Computed values

We ran HSE06 on r²SCAN geometries on an O atom (bonded to 1 In and 2 Ga; to 2 In and 2 Ga without the defect; 3.48 Å from the defect) at interstitial H (charge -1; as a hydroxyl; nearest metals Zn at 2.3 Å, Zn at 2.4 Å, Ga at 2.5 Å, Ga at 2.6 Å and Zn at 2.7 Å) in a-InGaZnO (In:Ga:Zn = 2:3:1) (remark: such values missed their lab check; a learned potential made the glass; metals trap two of the electrons, and in HSE06 such forms are almost never as stable as charge +1) and found that its oxygen-17 quadrupolar coupling C_Q is 4.77 MHz.